Calculated properties

According to r2SCAN on r2SCAN+rVV10 geometries, a freestanding Hf₀.₅Zr₀.₅O₂ membrane with (100) faces and 6 cation layers, derived from the centrosymmetric Pbcn polymorph (indexed with a = 4.9 Å, b = 5.7 Å, c = 5.2 Å, Hf and Zr on alternating planes, each surface with 1 NH in place of O per 30 Å²) (remark: not checked against measurements; it may have no barrier to the lower form; sensitive to the arrangement of H; only metastable) has a size of the vacuum-level shift from one face to the other of 0.00 eV.